We ran HSE06 on ordered K0.5Na0.5Mg0.25Zn0.75P (Fmm2, no. 42) and found that its enthalpy of formation is -0.53 eV per atom.
When Ba4N2HBr (R-3m) is calculated with vdW-DF3-opt2, the reciprocal of the direction-averaged inverse hole effective mass is 1.423 m0.